Calculated properties

DFT-PBEsol predicts that Zr2CN (space group Imma) has a density of 7.058 g/cm³, a mean distance to the nearest neighbour of 2.302 Å, a lattice constant a of 6.522 Å, a lattice constant b of 9.225 Å and a lattice constant c of 6.521 Å.
DFT-PBE predicts that HfTaSi2 (space group Cmmm) has a density of 10.29 g/cm³, a mean distance to the nearest neighbour of 2.641 Å, a lattice constant a of 3.722 Å, a lattice constant b of 4.739 Å, a lattice constant c of 7.607 Å and a mean distance from the Ta site to its 12 nearest neighbours of 2.879 Å.
When Tc (P63/mmc) is measured, the density is 11.5 g/cm³ (hexagonal, 293.15 K) and a = 2.738, c = 4.394 Å (hP2, 298 K). DFT-PBEsol predicts that hcp technetium has a density of 11.64 g/cm³, a mean distance to the nearest neighbour of 2.685 Å, a lattice constant a of 2.722 Å, a lattice constant c of 4.354 Å and a mean distance from the Tc site to its 12 nearest neighbours of 2.704 Å.
DFT-PBEsol gives Ba2LiSbO4 (space group P4/mmm) a density of 5.180 g/cm³, a mean distance to the nearest neighbour of 2.207 Å, a lattice constant a of 4.270 Å, a lattice constant c of 8.218 Å and a mean distance from the Sb site to its 6 nearest neighbours of 2.176 Å.
DFT-PBE predicts that Al2BAs3 (space group P3m1) has a density of 3.940 g/cm³, a mean distance to the nearest neighbour of 2.284 Å, a lattice constant a of 3.839 Å, a lattice constant c of 9.561 Å and a mean distance from the Al site to its 4 nearest neighbours of 2.423 Å.
PBE+D3(BJ) gives WReS2Se2 (space group P3m1) a density of 8.880 g/cm³, a mean distance to the nearest neighbour of 2.451 Å, a lattice constant a of 3.224 Å, a lattice constant c of 24.60 Å and a mean distance from the W site to its 6 nearest neighbours of 2.500 Å.
DFT (r2SCAN) gives HfZr2AlN4 (space group Pmm2) a density of 8.275 g/cm³, a mean distance to the nearest neighbour of 2.161 Å, a lattice constant a of 3.105 Å, a lattice constant b of 4.478 Å, a lattice constant c of 6.409 Å and a mean distance from the Al site to its 6 nearest neighbours of 2.129 Å.
DFT-PBEsol gives In2Ga2P3Sb (space group Cmm2) (Imm2 order) a density of 4.910 g/cm³, a mean distance to the nearest neighbour of 2.466 Å, a lattice constant a of 8.175 Å, a lattice constant b of 8.248 Å and a lattice constant c of 5.857 Å.
rVV10 predicts that WSTe (space group P3m1) has a density of 8.529 g/cm³, a mean distance to the nearest neighbour of 2.564 Å, a lattice constant a of 3.392 Å, a lattice constant c of 6.713 Å and a mean distance from the W site to its 3 nearest neighbours of 2.443 Å.
DFT-PBEsol gives L12 Cu3Zn a density of 8.980 g/cm³, a mean distance to the nearest neighbour of 2.558 Å, a lattice constant a of 3.618 Å and a mean distance from the Cu site to its 12 nearest neighbours of 2.558 Å.
DFT-PBEsol predicts that Zr5Al2C3 (space group R-3m) has a density of 5.599 g/cm³, a mean distance to the nearest neighbour of 2.425 Å, a lattice constant a of 3.303 Å, a lattice constant c of 51.44 Å and a mean distance from the Zr site to its first shell of neighbours of 2.297 Å.
DFT-PBEsol gives SrZnF4 (space group P4/mmm) a density of 4.871 g/cm³, a mean distance to the nearest neighbour of 2.275 Å, a lattice constant a of 3.765 Å, a lattice constant c of 5.507 Å and a mean distance from the Zn site to its 8 nearest neighbours of 2.245 Å.